DFT results

Q: What does r2SCAN, from the elastic constants give for Ag2InAlSe4 [I-4]?
A: The compressional wave speed in the polycrystal is 3.75 km s⁻¹, the S-wave velocity V_S of the polycrystalline aggregate is 1.69 km s⁻¹ and the Debye temperature (T_D) derived from the elastic tensor is 190 K.